Computed values

crystal & space group & case & functional & remark & result \\
\hline
NiSrTeO$_6$ & P312, No. 149 & - & r2SCAN and r2SCAN+U & - & largest Pockels coefficient 1.03 pm/V; largest n3r 12.7 pm/V; largest n3r over the permittivity along the field 1.13 pm/V \\
α-MoHg$_2$O$_4$ & - & - & r2SCAN and r2SCAN+rVV10 & - & electronic permittivity 6.31; ionic permittivity 10.6; refractive index 2.51; birefringence 0.590; reflectance below the gap 0.185; electronic polarisability 17.0 Å³ per formula unit \\
Bi$_2$ZnCaBa & Cmc2$_1$, No. 36 & at a temperature of 600 K & r2SCAN+rVV10 & - & frequency below which heat is carried in 100 nm grains (50%) 39 cm-1; frequency below which heat is carried in 100 nm grains (90%) 100 cm-1 \\
Sm$_2$O$_2$Te & I4/mmm, No. 139 & - & r2SCAN meta-GGA & - & isochoric specific heat at 298 K 0.235 J/(g K) \\
Sr2SeO5 & I4mm & - & HSE06 hybrid DFT & - & electronic permittivity 2.99; refractive index 1.73; birefringence 0.069; reflectance below the gap 0.071; electronic polarisability 11.3 Å³ per formula unit \\
AgInTe2 & Pna21 & holes & HSE06 with spin–orbit coupling & - & Seebeck coefficient at 300 K (doping 1e+18 per cm³) 416 μV/K; Seebeck coefficient at 300 K (doping 1e+19 per cm³) 236 μV/K; Seebeck coefficient at 300 K (doping 1e+20 per cm³) 102 μV/K; Seebeck coefficient at 300 K (doping 1e+21 per cm³) 22 μV/K \\
Na3AgO2 & Ibam & at 300 K & r2SCAN meta-GGA & - & frequency below which heat is carried in 100 nm grains (50%) 69 cm-1; frequency below which heat is carried in 100 nm grains (90%) 228 cm-1 \\
Zn$_2$CdSe$_3$ & Cc, No. 9 & - & r2SCAN+rVV10 and r2SCAN & signs depend on the cell's orientation & piezoelectric stress coefficient (e11) -0.10 C/m²; piezoelectric stress coefficient (e12) 0.11 C/m²; piezoelectric stress coefficient (e13) 0.00 C/m²; piezoelectric stress coefficient (e15) -0.07 C/m²; piezoelectric stress coefficient (e24) -0.07 C/m²; piezoelectric stress coefficient (e26) 0.11 C/m² \\
brannerite-type V$_2$ZnO$_6$ & - & electron transport & r2SCAN with spin–orbit coupling & - & Seebeck coefficient at 600 K (doping 1e+18 per cm³) -860 μV/K; Seebeck coefficient at 600 K (doping 1e+19 per cm³) -661 μV/K; Seebeck coefficient at 600 K (doping 1e+20 per cm³) -463 μV/K; Seebeck coefficient at 600 K (doping 1e+21 per cm³) -267 μV/K \\
Cu$_3$K$_2$Ge$_5$O$_{14}$ & P$\bar{1}$, No. 2 & - & HSE06 hybrid DFT & - & electronic permittivity 3.08; refractive index 1.76; birefringence 0.125; reflectance below the gap 0.075; electronic polarisability 31.9 Å³ per formula unit \\
PdCoAgO$_4$ & Imma, No. 74 & at a temperature of 300 K & r2SCAN+U & - & lattice thermal conductivity (a) 9.5 W/(m K); lattice thermal conductivity (b) 11 W/(m K); lattice thermal conductivity (c) 8.2 W/(m K) \\
NiK$_2$As$_2$ & Cmcm, No. 63 & - & r2SCAN with spin–orbit coupling & The undoped crystal's own electrons and holes change the coefficient by 10 μV/K or more up to 10¹⁸ per cm³ at 300 K, up to 10²⁰ at 600 K and up to 10²⁰ at 900 K, and the second set's often at heavier doping and lower temperature too. Those values, of which some even have their sign reversed, hang on the gap, and on giving electrons and holes the same relaxation time. r2SCAN usually makes a gap too narrow. HSE06 gives these bands a gap of 1.41 eV & undoped Seebeck coefficient with scattering by density of states (300 K) -593 μV/K; undoped Seebeck coefficient with scattering by density of states (600 K) -274 μV/K; undoped Seebeck coefficient with scattering by density of states (900 K) -155 μV/K \\
pirquitasite (SnZnAg$_2$S$_4$) & I$\bar{4}$, No. 82 & - & r2SCAN meta-GGA & - & rms displacement along one axis at 0 K (Ag) 0.056 Å; rms displacement along one axis at 0 K (Zn) 0.051 Å; rms displacement along one axis at 0 K (Sn) 0.040 Å; rms displacement along one axis at 0 K (S) 0.054 Å \\
ZnBaB$_2$O$_5$ & C2, No. 5 & - & r2SCAN meta-GGA & - & nearest neighbours (B–O) 1.36 Å; nearest neighbours (Zn–O) 1.95 Å; nearest neighbours (Ba–O) 2.71 Å \\
Zr$_3$Sr$_5$F$_{22}$ & P2$_1$2$_1$2, No. 18 & - & r2SCAN meta-GGA & without LO-TO splitting & top optical phonon 553 cm⁻¹ \\
Y$_4$C$_7$ & P2$_1$/c, No. 14 & - & r2SCAN with spin–orbit coupling & The undoped crystal's own electrons and holes change the coefficient by 10 μV/K or more up to 10¹⁹ per cm³ at 900 K, and the second set's often at heavier doping and lower temperature too. Those values hang on the gap, and on giving electrons and holes the same relaxation time. r2SCAN usually makes a gap too narrow. HSE06 gives these bands a gap of 1.19 eV & undoped conductivity over relaxation time (600 K) 0.0021 ×10¹⁸ per Ω m s; undoped conductivity over relaxation time (900 K) 0.058 ×10¹⁸ per Ω m s \\